DFT results

| crystal | symmetry | method | remark | highest zone-center phonon [cm-1] |
|---|---|---|---|---|
| Fr3HCl2 | P-3m1, trigonal | DFT-PBEsol | without LO-TO splitting | 550 |